Calculated properties

Compound	Space group	Method	Result
Sc2Cu3Zn	P63/mmc, #194	r²SCAN	mean Bader basin volume (Sc) 11.8 Å³; mean Bader basin volume (Cu) 16.8 Å³; mean Bader basin volume (Zn) 16.8 Å³
Li12Mg3Si4	I-43d	r²SCAN	mean Bader basin volume (Li) 3.9 Å³; mean Bader basin volume (Mg) 9.0 Å³; mean Bader basin volume (Si) 57.6 Å³
CaIn2	P63/mmc, #194	r²SCAN	mean Bader basin volume (Ca) 15.5 Å³; mean Bader basin volume (In) 32.8 Å³
Y3RhPd2	P4/mmm, #123	r²SCAN	mean Bader basin volume (Y) 15.2 Å³; mean Bader basin volume (Rh) 26.5 Å³; mean Bader basin volume (Pd) 26.7 Å³
Cs2AuZnO	P21/m, #11	r2SCAN+rVV10	mean Bader basin volume (Cs) 35.4 Å³; mean Bader basin volume (Au) 33.2 Å³; mean Bader basin volume (Zn) 16.5 Å³; mean Bader basin volume (O) 18.0 Å³
Ba2Pt3Zn6	P-62m, #189	r²SCAN	mean Bader basin volume (Ba) 24.5 Å³; mean Bader basin volume (Pt) 27.1 Å³; mean Bader basin volume (Zn) 16.7 Å³
RbNpTiO5	C2/c	r2SCAN+U	mean Bader basin volume (Rb) 24.9 Å³; mean Bader basin volume (Np) 15.4 Å³; mean Bader basin volume (Ti) 8.6 Å³; mean Bader basin volume (O) 17.3 Å³
Au5ZnIn	Cmcm, #63	r²SCAN	mean Bader basin volume (Au) 19.8 Å³; mean Bader basin volume (Zn) 11.5 Å³; mean Bader basin volume (In) 16.4 Å³
LiCe2Br6	C2/m, #12	r2SCAN+rVV10	mean Bader basin volume (Li) 4.5 Å³; mean Bader basin volume (Ce) 22.1 Å³; mean Bader basin volume (Br) 37.9 Å³
C14 Laves phase DyMg2	P63/mmc, #194	r²SCAN	mean Bader basin volume (Dy) 26.4 Å³; mean Bader basin volume (Mg) 23.6 Å³
CaTi4O8	P-1, #2	r2SCAN+U	mean Bader basin volume (Ca) 13.0 Å³; mean Bader basin volume (Ti) 7.8 Å³; mean Bader basin volume (O) 15.8 Å³
Ni2PdGa2	P4/mbm, #127	r²SCAN	mean Bader basin volume (Ni) 12.0 Å³; mean Bader basin volume (Pd) 16.6 Å³; mean Bader basin volume (Ga) 11.8 Å³
CoPd3	I4/mmm, #139	r²SCAN	mean Bader basin volume (Co) 11.0 Å³; mean Bader basin volume (Pd) 15.3 Å³
Sr2MgIr4Sn3	P-4m2, #115	r²SCAN	mean Bader basin volume (Sr) 18.4 Å³; mean Bader basin volume (Mg) 6.2 Å³; mean Bader basin volume (Ir) 28.3 Å³; mean Bader basin volume (Sn) 20.6 Å³
Gd3TaO7	Cmcm, #63	r²SCAN	mean Bader basin volume (Gd) 14.5 Å³; mean Bader basin volume (Ta) 8.8 Å³; mean Bader basin volume (O) 13.8 Å³
LaIr3Ge2	P6/mmm, #191	r²SCAN	mean Bader basin volume (La) 20.2 Å³; mean Bader basin volume (Ir) 20.1 Å³; mean Bader basin volume (Ge) 12.9 Å³